First-principles data

fluorinated anatase TiO2(101), with 5.2 terminal F and 5.2 bridging F per nm², surface Ti atom (bonded to 2 F and 4 O, and to O of the adsorbate; 1.5 Å below the adsorbate-free surface's top heavy atom) beside intact adsorbed MeOH, coverage 0.86 per nm² by r2SCAN+rVV10 → distance from Ti to its nearest bonded F neighbour 1.76 Å, maximum bond distance r_max(Ti–F) 1.96 Å, distance from Ti to its nearest bonded O neighbour 1.89 Å, maximum bond distance r_max(Ti–O) 2.23 Å, bond length between surface Ti and adsorbate O 2.18 Å